First-principles data

G0W0 with the Bethe-Salpeter equation (from r²SCAN) gives double perovskite Ba$_2$LuTaO$_6$ a calculated optical gap E$_{opt}$ from G_0W_0 plus the Bethe-Salpeter equation of 4.98 eV, a lowest direct exciton energy (G0W0+BSE) of 4.98 eV and a calculated electron–hole binding energy counted in the optical gap E$_{opt}$ of 0.58 eV.
DD-r²SCANH with spin-orbit coupling gives Na$_6$OTe$_2$ (P-3m1) a calculated band gap of 3.07 eV.
r²SCAN+rVV10 predicts that HgB$_2$S$_4$ (P2$_1$/c) has an enthalpy of formation of -0.40 eV/atom.
DFT-r2SCAN gives Co$_3$Al$_2$Si (P-3m1) a total magnetic moment per atom of 0.25 μ_B/atom.
DFT-r2SCAN gives PbB$_6$ (Pm-3m) a V/N of 10.7 A^3/atom.
r²SCAN+rVV10 predicts that Na$_2$RhCdIn (R3m) has a calculated band gap of 0.00 eV.
r²SCAN+U gives Cs2AgCoF6 (I4/mmm) a total magnetic moment per atom of 0.00 μ_B/atom.
r²SCAN+U+rVV10 predicts that MnCl$_3$ (R-3) has a total magnetic moment per atom of 1.00 μ_B/atom.
DFT-r2SCAN predicts that Ba$_2$PN$_3$ (Cmcm) has a mass per unit volume of 5.58 g/cm3 and an atomization energy per atom of 4.65 eV/atom.
DFT-r2SCAN predicts that Li$_2$CuPO$_4$ (Pmn2$_1$) has an ε$_∞$ (r2SCAN) of 3.03.
DFT-PBE gives Li$_9$Al (C2/m) a V/N of 18.4 A^3/atom.
diffusion Monte Carlo on cohesion (with LDA's fixed nodes, against r²SCAN) gives cristobalite-type BPO$_4$ (I-4) a DMC correction to the cohesive energy of -0.03 eV/atom.
r²SCAN+rVV10 gives PbBiO$_2$I (I4mm) a total magnetic moment per atom of 0.00 μ_B/atom.
r²SCAN+rVV10 predicts that ordered Rb$_{0.5}$Li$_{0.5}$F (I-42d) has a mass per unit volume of 3.65 g/cm3, a decomposition energy ΔE$_d$ (compound minus competing phases) of 44 meV per atom and an atomization energy per atom of 4.07 eV/atom.
DFT-PBE predicts that BAsO3 (R3) has a total magnetic moment per atom of 0.00 μ_B/atom.
DFT-r2SCAN gives ZrO2 (P4/n) an enthalpy of formation of -3.69 eV/atom. Experiment gives ZrO2 (α, monoclinic, P21/c) a formation enthalpy of -263.04 kcal/mol, or -3.8022 eV/atom (single crystal, 298.15 K).
DFT-PBE gives ThAu$_2$Si$_2$ (I4/mmm) (spin-unpolarized) a shear modulus G of 47 GPa and a Young's modulus (Y) of 125 GPa.
HSE06+D3 gives KPd2O3 (R-3m) a calculated band gap of 2.02 eV.
DFT-r2SCAN gives WCoP (Pnma) a mass per unit volume of 12.68 g/cm3, a decomposition energy ΔE$_d$ (compound minus competing phases) of 7 meV per atom, an atomization energy per atom of 5.73 eV/atom and a total DOS at the Fermi energy of 0.37 per eV per atom.
r²SCAN+rVV10 gives BeCN2 (Cm) a mass per unit volume of 2.26 g/cm3, a decomposition energy ΔE$_d$ (compound minus competing phases) of 45 meV per atom and an atomization energy per atom of 5.83 eV/atom.
r²SCAN+rVV10 predicts that Yb$_2$O$_3$ (R-3c) has a total magnetic moment per atom of 0.40 μ_B/atom.
r²SCAN+U gives Li$_3$NiMn$_2$O$_6$ (C2) a largest atomic magnetic moment of 3.35 μ_B, a volume magnetization μ$_{0M}$ of 0.00 T and a magnetic energy difference ΔE = E$_{other}$ − E$_{FM}$ (lowest-energy other order) of -10 meV per magnetic atom.
r²SCAN+rVV10 predicts that TlAgTe$_2$ (P4/nmm) has a shear modulus G of 11 GPa and a Young's modulus (Y) of 30 GPa.
DFT-r2SCAN predicts that Na$_2$PtH$_6$ (Fm-3m) has a mass per unit volume of 4.28 g/cm3, a decomposition energy ΔE$_d$ (compound minus competing phases) of -87 meV per atom and an atomization energy per atom of 2.86 eV/atom.